Simulation summary

Compound  Method  Remark  Result
single adatom of Co on Mo(110) with one quarter of its top-layer sites taken by Zn  transition-state theory on PBEsol with r2SCAN+rVV10's prefactor  not checked against measurements; the added element's arrangement is assumed  jump rate per path along the easiest diffusion direction at 25 °C 0.0012 s⁻¹; jump rate per path along the easiest diffusion direction at 100 °C 1.4 s⁻¹; jump rate per path along the easiest diffusion direction at 250 °C 4600 s⁻¹; jump rate per path along the easiest diffusion direction at 400 °C 400000 s⁻¹
single Ir atom adsorbed on the Ag(111) surface at a biaxial tensile strain of 3%  transition-state theory on PBEsol with r2SCAN+rVV10's prefactor  not checked against measurements; functionals disagree on its spin; only a scale, as the barrier is under 3 kT  jump rate per path along the easiest diffusion direction at 25 °C 1.1e+11 s⁻¹; jump rate per path along the easiest diffusion direction at 100 °C 1.8e+11 s⁻¹; jump rate per path along the easiest diffusion direction at 250 °C 3.5e+11 s⁻¹; jump rate per path along the easiest diffusion direction at 400 °C 5e+11 s⁻¹
a single Cu adatom on Os(0001)  transition-state theory on RPBE with r2SCAN+rVV10's prefactor  the same calculation in r2SCAN+rVV10 missed its lab check on barriers; only a scale, as the barrier is under 3 kT  jump rate per path along the easiest diffusion direction at 250 °C 1.2e+11 s⁻¹; jump rate per path along the easiest diffusion direction at 400 °C 2.3e+11 s⁻¹
a single H adatom on monolayer 1T-SnS2  transition-state theory on rev-vdW-DF2 with r2SCAN+rVV10's prefactor  the same calculation in r2SCAN+rVV10 missed its lab check on barriers  jump rate per path along the easiest diffusion direction at 25 °C 2.3e+07 s⁻¹; jump rate per path along the easiest diffusion direction at 100 °C 3e+08 s⁻¹; jump rate per path along the easiest diffusion direction at 250 °C 5.8e+09 s⁻¹; jump rate per path along the easiest diffusion direction at 400 °C 3.1e+10 s⁻¹
In/W(211) (single adatom)  transition-state theory on r2SCAN+rVV10 with PBEsol's prefactor  this method missed its lab check on barriers; the slab's magnetism may be an artefact  jump rate per path along the easiest diffusion direction at 25 °C 4.8e+07 s⁻¹; jump rate per path along the easiest diffusion direction at 100 °C 4e+08 s⁻¹; jump rate per path along the easiest diffusion direction at 250 °C 4.4e+09 s⁻¹; jump rate per path along the easiest diffusion direction at 400 °C 1.6e+10 s⁻¹
Ta/Hf(0001) (single adatom)  transition-state theory on RPBE with PBEsol's prefactor  the same calculation in r2SCAN+rVV10 missed its lab check on barriers; the slab's magnetism may be an artefact; only a scale, as the barrier is under 3 kT  jump rate per path along the easiest diffusion direction at 25 °C 3.7e+11 s⁻¹; jump rate per path along the easiest diffusion direction at 100 °C 4.8e+11 s⁻¹; jump rate per path along the easiest diffusion direction at 250 °C 6.4e+11 s⁻¹; jump rate per path along the easiest diffusion direction at 400 °C 7.6e+11 s⁻¹
a single Nb adatom on bare NiSi(010), in the setting Pnma, whose b is the shortest axis  transition-state theory on r2SCAN+rVV10  this method missed its lab check on barriers; the adatom is only metastable, as it can enter the surface; the thin slab distorts; the surface is metastable, as it has a lower form  jump rate per path along the easiest diffusion direction at 25 °C 1.2e-21 s⁻¹; jump rate per path along the easiest diffusion direction at 100 °C 7.1e-15 s⁻¹; jump rate per path along the easiest diffusion direction at 250 °C 3.8e-07 s⁻¹; jump rate per path along the easiest diffusion direction at 400 °C 0.0075 s⁻¹
one W atom adsorbed on two Ru monolayers grown pseudomorphically on Cu(111)  transition-state theory on r2SCAN+rVV10  not checked against measurements; the adatom is partly embedded, or the surface buckles under it; probably depends on the cell's size; the slab's magnetism may be an artefact; the added element's arrangement is assumed; the prefactor is assumed, and may be tenfold off  jump rate per path along the easiest diffusion direction at 25 °C 8600 s⁻¹; jump rate per path along the easiest diffusion direction at 100 °C 650000 s⁻¹; jump rate per path along the easiest diffusion direction at 250 °C 9.8e+07 s⁻¹; jump rate per path along the easiest diffusion direction at 400 °C 1.7e+09 s⁻¹
single indium adatom on the clean (100) surface of germanium with a p(2×2) buckled-dimer reconstruction  transition-state theory on rev-vdW-DF2 with r2SCAN+rVV10's prefactor  the same calculation in r2SCAN+rVV10 missed its lab check on barriers; the search for paths was incomplete; the prefactor is assumed, and may be tenfold off  jump rate per path along the easiest diffusion direction at 25 °C 1.2e+08 s⁻¹; jump rate per path along the easiest diffusion direction at 100 °C 8.7e+08 s⁻¹; jump rate per path along the easiest diffusion direction at 250 °C 8.4e+09 s⁻¹; jump rate per path along the easiest diffusion direction at 400 °C 3e+10 s⁻¹
a single Ti adatom on bare WC(0001), ending in W  transition-state theory on RPBE with r2SCAN+rVV10's prefactor  the same calculation in r2SCAN+rVV10 missed its lab check on barriers  jump rate per path along the easiest diffusion direction at 25 °C 1.3e+10 s⁻¹; jump rate per path along the easiest diffusion direction at 100 °C 3.6e+10 s⁻¹
a single Ta adatom on Au(111) under 1.5% of biaxial tension  transition-state theory on r2SCAN+rVV10  not checked against measurements; the adatom is metastable, as it's lower once it enters or rearranges the surface; the prefactor is assumed, and may be tenfold off; only a scale, as the barrier is under 3 kT  jump rate per path along the easiest diffusion direction at 400 °C 1.2e+12 s⁻¹
a single Ta adatom on Ir(111) under 3% of biaxial compression  transition-state theory on r2SCAN+rVV10  not checked against measurements  jump rate per path along the easiest diffusion direction at 25 °C 16000 s⁻¹; jump rate per path along the easiest diffusion direction at 100 °C 720000 s⁻¹; jump rate per path along the easiest diffusion direction at 250 °C 5.4e+07 s⁻¹; jump rate per path along the easiest diffusion direction at 400 °C 6e+08 s⁻¹
isolated Cl adatom on clean Ta-terminated θ-TaN(0001)  transition-state theory on RPBE with rev-vdW-DF2's prefactor  the same calculation in r2SCAN+rVV10 missed its lab check on barriers  jump rate per path along the easiest diffusion direction at 25 °C 7.4e+06 s⁻¹; jump rate per path along the easiest diffusion direction at 100 °C 1.1e+08 s⁻¹; jump rate per path along the easiest diffusion direction at 250 °C 2.2e+09 s⁻¹; jump rate per path along the easiest diffusion direction at 400 °C 1.2e+10 s⁻¹
single Mn adatom on graphene with its in-plane lattice constant expanded by 1.5% in both directions  transition-state theory on r2SCAN+rVV10  this method missed its lab check on barriers  jump rate per path along the easiest diffusion direction at 25 °C 2.6e+10 s⁻¹; jump rate per path along the easiest diffusion direction at 100 °C 7e+10 s⁻¹
single Ta adatom on monolayer h-BN under 3% of biaxial tension  transition-state theory on rev-vdW-DF2  the same calculation in r2SCAN+rVV10 missed its lab check on barriers; the prefactor is assumed, and may be tenfold off  jump rate per path along the easiest diffusion direction at 25 °C 5.2e+09 s⁻¹; jump rate per path along the easiest diffusion direction at 100 °C 2.7e+10 s⁻¹; jump rate per path along the easiest diffusion direction at 250 °C 1.9e+11 s⁻¹; jump rate per path along the easiest diffusion direction at 400 °C 6.1e+11 s⁻¹
single Ta atom adsorbed on the Al(111) surface at a biaxial tensile strain of 3%  transition-state theory on RPBE  not checked against measurements; the prefactor is assumed, and may be tenfold off  jump rate per path along the easiest diffusion direction at 25 °C 140000 s⁻¹; jump rate per path along the easiest diffusion direction at 100 °C 5.9e+06 s⁻¹; jump rate per path along the easiest diffusion direction at 250 °C 4.7e+08 s⁻¹; jump rate per path along the easiest diffusion direction at 400 °C 5.7e+09 s⁻¹
a single Au adatom on Ti(0001) under 1.5% of biaxial compression  transition-state theory on RPBE with PBEsol's prefactor  not checked against measurements; only a scale, as the barrier is under 3 kT  jump rate per path along the easiest diffusion direction at 100 °C 1.2e+11 s⁻¹; jump rate per path along the easiest diffusion direction at 250 °C 2.5e+11 s⁻¹; jump rate per path along the easiest diffusion direction at 400 °C 3.8e+11 s⁻¹
H/V(110) (single adatom)  transition-state theory on PBEsol  the same calculation in r2SCAN+rVV10 missed its lab check on barriers  jump rate per path along the easiest diffusion direction at 25 °C 2.5e+08 s⁻¹; jump rate per path along the easiest diffusion direction at 100 °C 2.3e+09 s⁻¹; jump rate per path along the easiest diffusion direction at 250 °C 3e+10 s⁻¹; jump rate per path along the easiest diffusion direction at 400 °C 1.3e+11 s⁻¹
S/Ru(10-10) (single adatom)  transition-state theory on PBEsol  the same calculation in r2SCAN+rVV10 missed its lab check on barriers  jump rate per path along the easiest diffusion direction at 25 °C 440 s⁻¹; jump rate per path along the easiest diffusion direction at 100 °C 45000 s⁻¹; jump rate per path along the easiest diffusion direction at 250 °C 8.9e+06 s⁻¹; jump rate per path along the easiest diffusion direction at 400 °C 1.7e+08 s⁻¹
adsorbed Pt monomer on ML 1T-PtSe2  transition-state theory on r2SCAN+rVV10  this method missed its lab check on barriers; only a scale, as the barrier is under 3 kT  jump rate per path along the easiest diffusion direction at 100 °C 7.6e+10 s⁻¹; jump rate per path along the easiest diffusion direction at 250 °C 1.7e+11 s⁻¹; jump rate per path along the easiest diffusion direction at 400 °C 2.7e+11 s⁻¹
a single Co adatom on two layers of pseudomorphic Ni on Co(0001)  transition-state theory on r2SCAN+rVV10 with RPBE's prefactor  not checked against measurements; the added element's arrangement is assumed; only a scale, as the barrier is under 3 kT  jump rate per path along the easiest diffusion direction at 25 °C 1.4e+11 s⁻¹; jump rate per path along the easiest diffusion direction at 100 °C 2.5e+11 s⁻¹; jump rate per path along the easiest diffusion direction at 250 °C 4.8e+11 s⁻¹; jump rate per path along the easiest diffusion direction at 400 °C 6.9e+11 s⁻¹